Within PET-OMat-S (machine-learned potential), Ba3SrBi2S (space group Immm) is found to have an incompressibility of 28 GPa.

Within optPBE-vdW, a neutral Ca vacancy defect (Vac_Ca) (site 1 of 2) in Ca8Pt5Au (space group I-4) (calculated in a cell of 28 atoms) is found to have a density of states N(E) averaged over approximately E_F ± 0.4 eV of 0.385 states/eV per atom.